Compound & Symmetry & Theory & Heat of formation [eV per atom] \\
\hline
TaAu & P4/mmm & MS2 & -0.08 \\
TiMoReS6 & Cm & rVV10 & -0.98 \\